Computed values

formula, method, remark, standard deviation σ among sites of the smallest one-hop energy barrier for converting two metal-bonded hydrogen atoms into one metal-bonded hydrogen atom and a hydroxyl at charge 0 [eV], "standard deviation of the minimum single-jump activation energy across sites (H hopping among metals, charge 0) [eV]"
an O vacancy holding two H in amorphous InGaZnO4, r2SCAN meta-GGA, a learned potential made the glass; not checked against measurements, 0.34, 0.44